Simulation summary

Mg(ClO2)2 in P21 was studied in r2SCAN+rVV10, where its crystallographic density Dx equals 2.67 g/cm^3 and its atomization energy per atom equals 3.00 eV atom⁻¹.

GeAsP in Cmc2₁ was studied in r2SCAN+rVV10, where its crystallographic density Dx equals 4.14 g/cm^3, its energy relative to competing phases equals 3 meV atom⁻¹ and its atomization energy per atom equals 3.59 eV atom⁻¹.

Within r2SCAN+rVV10, CaBrCl in Pca21 is found to have a crystallographic density Dx of 3.25 g/cm^3 and an atomization energy per atom of 4.22 eV atom⁻¹.

Within r2SCAN meta-GGA, OsAsP in P2/m is found to have a crystallographic density Dx of 10.29 g/cm^3, an energy relative to competing phases of 43 meV atom⁻¹ and an atomization energy per atom of 5.19 eV atom⁻¹.

Within r2SCAN meta-GGA, Cd(SCN)₂ in C2/m is found to have a crystallographic density Dx of 2.93 g/cm^3 and an atomization energy per atom of 4.48 eV atom⁻¹.

Within DFT (PBEsol), Ti2Ga2C in P63/mmc is found to have a crystallographic density Dx of 5.65 g/cm^3 and a DOS at the Fermi level of 0.39 per eV per atom.

Within r2SCAN+rVV10, Nb₃AsCl₆ in P6̄ is found to have a crystallographic density Dx of 3.70 g/cm^3 and an atomization energy per atom of 4.44 eV atom⁻¹.

Within r2SCAN meta-GGA, Lu₂Pd₂Sn in P4/mbm is found to have a crystallographic density Dx of 10.91 g/cm^3, an energy relative to competing phases of -8 meV atom⁻¹, an atomization energy per atom of 4.96 eV atom⁻¹ and a DOS at the Fermi level of 0.486 per eV per atom.

Within r2SCAN meta-GGA, fluorite-type PtAl2 in Fm-3m is found to have a crystallographic density Dx of 8.03 g/cm^3 and a DOS at the Fermi level of 0.38 per eV per atom. Experimentally, it has a density of 7.963 g/cm³ (X-ray).

Within r2SCAN meta-GGA, LiZnIn in Pnma is found to have a crystallographic density Dx of 5.74 g/cm^3, an energy relative to competing phases of 65 meV atom⁻¹, an atomization energy per atom of 2.02 eV atom⁻¹ and a DOS at the Fermi level of 0.18 per eV per atom.

LiCl3 in C2/m was studied in r2SCAN+rVV10, where its crystallographic density Dx equals 2.21 g/cm^3 and its atomization energy per atom equals 2.49 eV atom⁻¹.

oP10-CrB₄ was studied in r2SCAN meta-GGA, where its crystallographic density Dx equals 4.34 g/cm^3, its energy relative to competing phases equals -61 meV atom⁻¹, its atomization energy per atom equals 5.92 eV atom⁻¹ and its DOS at the Fermi level equals 0.07 per eV per atom. When CrB4 (Pnnm) is measured, the density is 4.25 g/cm³ (orthorhombic).

Within r2SCAN+rVV10, Lu₃ScS₂Br₄ in P3m1 is found to have a crystallographic density Dx of 6.63 g/cm^3, an energy relative to competing phases of 1 meV atom⁻¹, an atomization energy per atom of 4.98 eV atom⁻¹ and a DOS at the Fermi level of 0.32 per eV per atom.

1T-Lu₂CCl₂ was studied in r2SCAN+rVV10, where its crystallographic density Dx equals 7.16 g/cm^3, its energy relative to competing phases equals -50 meV atom⁻¹ and its atomization energy per atom equals 5.78 eV atom⁻¹.

antifluorite Rb₂O was studied in r2SCAN+rVV10, where its crystallographic density Dx equals 4.14 g/cm^3, its energy relative to competing phases equals -153 meV atom⁻¹ and its atomization energy per atom equals 2.63 eV atom⁻¹. In experiments on Rb2O (Fm-3m), the density is 4.05 g/cm³ (fluorite, X-ray) and the cohesive energy is 177.8 kcal/mol (atomization energy per formula unit).

Within r2SCAN meta-GGA, half-Heusler MgCuSb is found to have a crystallographic density Dx of 5.88 g/cm^3, an energy relative to competing phases of -50 meV atom⁻¹, an atomization energy per atom of 3.05 eV atom⁻¹ and a DOS at the Fermi level of 0.11 per eV per atom.

Cs2CaSiO4 in P21/m was studied in r2SCAN meta-GGA, where its crystallographic density Dx equals 4.42 g/cm^3 and its atomization energy per atom equals 5.15 eV atom⁻¹.

Y₄Pt₃ in P4/mmm was studied in r2SCAN meta-GGA, where its crystallographic density Dx equals 9.41 g/cm^3, its energy relative to competing phases equals 99 meV atom⁻¹, its atomization energy per atom equals 5.89 eV atom⁻¹ and its DOS at the Fermi level equals 0.87 per eV per atom.

Within rev-vdW-DF2, SrNF in P3̄m1 is found to have a crystallographic density Dx of 3.91 g/cm^3.

TaNbC₂ in P6₃/mmc was studied in r2SCAN meta-GGA, where its crystallographic density Dx equals 11.09 g/cm^3, its atomization energy per atom equals 8.09 eV atom⁻¹ and its DOS at the Fermi level equals 0.17 per eV per atom.

Hg₃Sb₂S₆ in C2/m was studied in r2SCAN+rVV10, where its crystallographic density Dx equals 5.91 g/cm^3 and its atomization energy per atom equals 2.60 eV atom⁻¹.

Within r2SCAN meta-GGA, ScAgAu₃ in Cm is found to have a crystallographic density Dx of 13.95 g/cm^3, an atomization energy per atom of 3.96 eV atom⁻¹ and a DOS at the Fermi level of 0.295 per eV per atom.

Within r2SCAN meta-GGA, NaTeO2F in Pnma is found to have a crystallographic density Dx of 4.53 g/cm^3, an energy relative to competing phases of 112 meV atom⁻¹ and an atomization energy per atom of 3.68 eV atom⁻¹.

Within r2SCAN meta-GGA, RaPaO₂N in P4/mbm is found to have a crystallographic density Dx of 9.45 g/cm^3 and an atomization energy per atom of 6.58 eV atom⁻¹.

Within r2SCAN+rVV10, Ca₂PdTe in R3̄m is found to have a crystallographic density Dx of 4.59 g/cm^3, an energy relative to competing phases of 199 meV atom⁻¹ and an atomization energy per atom of 3.93 eV atom⁻¹.

Li₂LaAs₂ in P3̄m1 was studied in DFT (PBE), where its crystallographic density Dx equals 4.32 g/cm^3, its energy relative to competing phases equals 136 meV atom⁻¹, its atomization energy per atom equals 3.58 eV atom⁻¹ and its DOS at the Fermi level equals 0.77 per eV per atom.

Within r2SCAN meta-GGA, Pt₂Cd₂In in P4/mbm is found to have a crystallographic density Dx of 12.59 g/cm^3, an energy relative to competing phases of 86 meV atom⁻¹, an atomization energy per atom of 3.57 eV atom⁻¹ and a DOS at the Fermi level of 0.32 per eV per atom.

Y2MgGa2 in P4/mbm was studied in DFT (PBE), where its crystallographic density Dx equals 4.83 g/cm^3, its energy relative to competing phases equals 8 meV atom⁻¹, its atomization energy per atom equals 3.60 eV atom⁻¹ and its DOS at the Fermi level equals 0.66 per eV per atom.

Within r2SCAN meta-GGA, Si4O5(PO4)2 in P-1 is found to have a crystallographic density Dx of 2.44 g/cm^3 and an atomization energy per atom of 5.97 eV atom⁻¹.

BiF₃ in P6₃/mmc was studied in r2SCAN meta-GGA, where its crystallographic density Dx equals 8.57 g/cm^3 and its atomization energy per atom equals 3.80 eV atom⁻¹. Experiment gives BiF3 (phase not stated) a density of 8.25 g/cm³ (293 K) and a cohesive energy of 3.47 eV per atom (heats of formation).

Within r2SCAN meta-GGA, CoFeO₄ in Cmmm is found to have a crystallographic density Dx of 5.71 g/cm^3, an atomization energy per atom of 4.70 eV atom⁻¹ and a DOS at the Fermi level of 0.34 per eV per atom.

Within r2SCAN+rVV10, LiIO₂F₂ in P2₁ is found to have a crystallographic density Dx of 4.18 g/cm^3, an energy relative to competing phases of 24 meV atom⁻¹ and an atomization energy per atom of 3.30 eV atom⁻¹.